DFT results

| compound | space group | theory | result | experiment |
|---|---|---|---|---|
| CsPd₂F₅ | Imma | r²SCAN shifted to the HSE06 gap | refractive index at 589 nm (along a) 1.78; refractive index at 589 nm (along b) 1.89; refractive index at 589 nm (along c) 1.87 | - |
| SrHgRuO₅ | P6₃/m | r²SCAN shifted to the HSE06 gap | refractive index at 589 nm (across c) 2.43; refractive index at 589 nm (along c) 2.32 | - |
| GaCrTe₃ | P2₁/m | r²SCAN+rVV10 shifted to the HSE06 gap | refractive index at 589 nm (at 26° from c) 3.46; refractive index at 589 nm (along b) 3.70; refractive index at 589 nm (at 33° from a) 4.70 | - |
| CaAgPuCl₆ | P3̄1c | r²SCAN+rVV10 shifted to the HSE06 gap | refractive index at 589 nm (across c) 1.79; refractive index at 589 nm (along c) 1.74 | - |
| CaAl2Si3O10·3H2O | Cc | r²SCAN shifted to the HSE06 gap | refractive index at 589 nm (at 14° from a) 1.50; refractive index at 589 nm (at 33° from c) 1.52; refractive index at 589 nm (along b) 1.52 | refractive index 1.5 (scolecite, mean over the principal directions) |
| epsilon-Bi₂O₃ | Pccn | r²SCAN shifted to the HSE06 gap | refractive index at 589 nm (along a) 2.26; refractive index at 589 nm (along b) 2.40; refractive index at 589 nm (along c) 2.36 | Bi2O3 (P21/c): refractive index 2.45 (at 589 nm); Bi2O3 (α, P21/c): refractive index 2.43 (at 589 nm) |
| Sr2TbPaO6 | P21/c | r²SCAN shifted to the HSE06 gap | refractive index at 589 nm (nearly perpendicular to the ab plane) 1.91; refractive index at 589 nm (along b) 1.92; refractive index at 589 nm (at 9° from a) 1.93 | - |
| NaCa₄F₁₀ | C2/m | r²SCAN shifted to the HSE06 gap | refractive index at 589 nm (along b) 1.44; refractive index at 589 nm (at 43° from c) 1.45; refractive index at 589 nm (at 38° from a) 2.07 | - |
| Sr₄AsPCl₂ | P2/m | r²SCAN+rVV10 shifted to the HSE06 gap | refractive index at 589 nm (perpendicular to the bc plane) 2.51; refractive index at 589 nm (along c) 2.66; refractive index at 589 nm (along b) 2.68 | - |
| C₃H₁₀NO₅P | P2₁/c | r²SCAN+rVV10 shifted to the HSE06 gap | refractive index at 589 nm (along b) 1.53; refractive index at 589 nm (nearly perpendicular to the bc plane) 1.55; refractive index at 589 nm (at 6° from c) 1.59 | - |
| Rb₃Ag(SeO₄)₂ | P3̄m1 | r²SCAN shifted to the HSE06 gap | refractive index at 589 nm (across c) 1.71; refractive index at 589 nm (along c) 1.73 | - |
| KGaGe | P-6m2 | r²SCAN shifted to the HSE06 gap | refractive index at 589 nm (across c) 2.95; refractive index at 589 nm (along c) 2.43 | - |
| Ag₃(PF₆)Cl₂ | C2/m | r²SCAN shifted to the HSE06 gap | refractive index at 589 nm (at 34° from a) 1.67; refractive index at 589 nm (along b) 1.71; refractive index at 589 nm (at 38° from c) 1.76 | - |
| C₉H₈MnO₈ | P1̄ | r²SCAN+rVV10 shifted to the HSE06 gap | refractive index at 589 nm (at 21° from a) 1.61; refractive index at 589 nm (at 21° from b) 1.84; refractive index at 589 nm (at 22° from c) 1.95 | - |
| Tl₂(OH)Br | P2₁/m | r²SCAN+rVV10 shifted to the HSE06 gap | refractive index at 589 nm (at 26° from a) 2.44; refractive index at 589 nm (along b) 2.54; refractive index at 589 nm (at 10° from c) 2.59 | - |
| C₁₂H₃₀O₂₄Sm₂ | P1̄ | r²SCAN+rVV10 shifted to the HSE06 gap | refractive index at 589 nm (at 29° from b) 1.54; refractive index at 589 nm (at 41° from c) 1.59; refractive index at 589 nm (at 37° from a) 1.70 | - |
| RaFe₂OS₂ | Pmmn | r²SCAN shifted to the HSE06 gap | refractive index at 589 nm (along a) 2.44; refractive index at 589 nm (along b) 2.28; refractive index at 589 nm (along c) 2.26 | - |
| KRhSnO₄ | Imma | r²SCAN shifted to the HSE06 gap | refractive index at 589 nm (along a) 2.32; refractive index at 589 nm (along b) 2.09; refractive index at 589 nm (along c) 2.16 | - |
| Na₂Si₃O₇·H₂O | P2₁/c | r²SCAN shifted to the HSE06 gap | refractive index at 589 nm (at 4° from a) 1.49; refractive index at 589 nm (nearly perpendicular to the ab plane) 1.50; refractive index at 589 nm (along b) 1.50 | - |
| BiBr₂Cl | C2/m | r²SCAN shifted to the HSE06 gap with spin–orbit coupling | refractive index at 589 nm (at 43° from c) 2.38; refractive index at 589 nm (along b) 2.45; refractive index at 589 nm (at 23° from a) 2.61 | - |
| RbNaPtF₆ | P312 | r²SCAN shifted to the HSE06 gap | refractive index at 589 nm (across c) 1.49; refractive index at 589 nm (along c) 1.48 | - |
| Ba₄YMo₃O₁₂ | Immm | r²SCAN+U shifted to the HSE06 gap | refractive index at 589 nm (along a) 3.57; refractive index at 589 nm (along b) 2.50; refractive index at 589 nm (along c) 2.10 | - |
| KLaF₄ | Pnma | r²SCAN shifted to the HSE06 gap | refractive index at 589 nm (along a) 1.50; refractive index at 589 nm (along b) 1.52; refractive index at 589 nm (along c) 1.51 | - |
| Ba₂Fe₂O₅ | C2/c | r²SCAN+U shifted to the HSE06 gap | refractive index at 589 nm (at 42° from c) 1.97; refractive index at 589 nm (along b) 2.04; refractive index at 589 nm (at 41° from a) 2.08 | - |